When ZnPd₂Ni [No. 123] is calculated with r2SCAN, the modulus of rigidity (G) is 54 GPa and the elastic modulus is 148 GPa.

We ran r2SCAN+D4 on As2PoTe2 [R-3m] and found that its modulus of rigidity (G) is 21 GPa and its elastic modulus is 51 GPa.

We ran r2SCAN on Os₂Ru₂Ti₃Sb₂ [No. 166] and found that its modulus of rigidity (G) is 31 GPa and its elastic modulus is 78 GPa.

We ran r2SCAN on cubic LaAlO3 [Pm-3m] and found that its modulus of rigidity (G) is 144 GPa and its elastic modulus is 352 GPa.

We ran r2SCAN+U on AlFe₃Na₄O₈ [No. 1] and found that its modulus of rigidity (G) is 32 GPa and its elastic modulus is 84 GPa.

When CoNi2B [Pnma] is calculated with r2SCAN, the modulus of rigidity (G) is 89 GPa and the elastic modulus is 237 GPa.

We ran r2SCAN on Pd₃Mg₂F₁₅ [No. 2] and found that its modulus of rigidity (G) is 31 GPa and its elastic modulus is 73 GPa.

We ran r2SCAN+U on Fe₂O₅ [No. 44] and found that its modulus of rigidity (G) is 47 GPa and its elastic modulus is 125 GPa.

When Ti₃N [No. 65] is calculated with r2SCAN, the modulus of rigidity (G) is 81 GPa and the elastic modulus is 205 GPa.

We ran r2SCAN+rVV10 on CeCs₂O₃ [No. 36] and found that its modulus of rigidity (G) is 15 GPa and its elastic modulus is 39 GPa.

We ran r2SCAN on Cu3BO6 [Pnma] and found that its modulus of rigidity (G) is 97 GPa and its elastic modulus is 249 GPa.

When CaNaSb [No. 216] is calculated with r2SCAN, the modulus of rigidity (G) is 19 GPa and the elastic modulus is 46 GPa.